Computed values

We ran r2SCAN+D4 on HoICl2 (C2/m) and found that its bulk modulus is 12 GPa. We ran DFT (PBEsol) on Pt5RbGe2 (P4/mmm) and found that its bulk modulus is 59 GPa. We ran DFT (r2SCAN) on AgCuS (silver copper sulfide) (Cmcm) and found that its bulk modulus is 51 GPa. We ran r2SCAN+rVV10 on InAsSe (C2/m) and found that its bulk modulus is 32 GPa. We ran r2SCAN+rVV10 on Zn3SeS2 (P3m1) and found that its bulk modulus is 76 GPa. We ran DFT (r2SCAN) on Rh8NiSr7Te8O48 (P1) and found that its bulk modulus is 84 GPa. When tetragonal trirutile Ta2CrO6 is calculated with r2SCAN+rVV10, the bulk modulus is 240 GPa. We ran DFT (r2SCAN) on Th4GeAs3 (Pm-3m) and found that its bulk modulus is 102 GPa.